- Cl on O's site in amorphous InGaZnO4 of low density (4.75 g/cm³), charge -1, as a chloride ion, with two electrons trapped near it, with Cl bonded to Zn at 2.31 Å, Ga at 2.66 Å: r2SCAN (remark: a learned potential made the glass; in a larger cell the conduction band may take its electrons) highest harmonic wavenumber of the defect's atoms, with the host held 226 cm-1, Bader charge of that Cl -0.66 e